Task: estimate the r2SCAN+rVV10 shifted to the HSE06 gap result for Hg3GeSe2F6 [P-3m1].
Answer: onset of direct absorption at 1 per μm 4.13 eV, calculated onset above band gap 0.38 eV, onset of direct absorption at 10 per μm 4.20 eV, direct absorption at 589 nm 0.00 per μm and efficiency of an ideal solar cell 0.5 μm thick by direct absorption 0.0 %

Task: estimate the r2SCAN shifted to the HSE06 gap result for Fr2Cu3ZrF12 (francium copper zirconium fluoride) [R-3m].
Answer: onset of direct absorption at 1 per μm 5.00 eV, calculated onset above band gap 0.29 eV, onset of direct absorption at 10 per μm 5.76 eV, direct absorption at 589 nm 0.00 per μm and efficiency of an ideal solar cell 0.5 μm thick by direct absorption 0.0 %

Q: What does r2SCAN shifted to the HSE06 gap give for Ga4Al2O9 (gallium aluminum oxide) [P-3c1]?
A: The onset of direct absorption at 1 per μm is 5.73 eV, the calculated onset above band gap is 0.17 eV, the onset of direct absorption at 10 per μm is 6.45 eV, the direct absorption at 589 nm is 0.00 per μm and the efficiency of an ideal solar cell 0.5 μm thick by direct absorption is 0.0 %.

Task: estimate the r2SCAN+rVV10 shifted to the HSE06 gap result for C15H18N2 [P-1].
Answer: onset of direct absorption at 1 per μm 4.02 eV, calculated onset above band gap 0.06 eV, onset of direct absorption at 10 per μm 4.17 eV, direct absorption at 589 nm 0.00 per μm and efficiency of an ideal solar cell 0.5 μm thick by direct absorption 0.0 %

Task: estimate the r2SCAN+rVV10 shifted to the HSE06 gap result for C28H26N4O8 [P-1].
Answer: onset of direct absorption at 1 per μm 4.26 eV, calculated onset above band gap 0.05 eV, onset of direct absorption at 10 per μm 4.77 eV, direct absorption at 589 nm 0.00 per μm and efficiency of an ideal solar cell 0.5 μm thick by direct absorption 0.0 %

Q: What does r2SCAN shifted to the HSE06 gap give for ZrMo2O8 (zirconium molybdenum oxide) [P-3m1]?
A: The onset of direct absorption at 1 per μm is 4.70 eV, the calculated onset above band gap is 0.08 eV, the onset of direct absorption at 10 per μm is 5.11 eV, the direct absorption at 589 nm is 0.00 per μm and the efficiency of an ideal solar cell 0.5 μm thick by direct absorption is 0.0 %.

Task: estimate the r2SCAN+rVV10 shifted to the HSE06 gap result for K2Tl3GaBr6 (potassium thallium gallium bromide) [C2/m].
Answer: onset of direct absorption at 1 per μm 3.12 eV, calculated onset above band gap 0.03 eV, onset of direct absorption at 10 per μm 3.93 eV, direct absorption at 589 nm 0.00 per μm and efficiency of an ideal solar cell 0.5 μm thick by direct absorption 3.2 %

Task: estimate the r2SCAN+U shifted to the HSE06 gap result for Cs2MgMnF6 [R3m].
Answer: onset of direct absorption at 1 per μm 6.72 eV, calculated onset above band gap 0.65 eV, onset of direct absorption at 10 per μm 7.97 eV, direct absorption at 589 nm 0.00 per μm and efficiency of an ideal solar cell 0.5 μm thick by direct absorption 0.0 %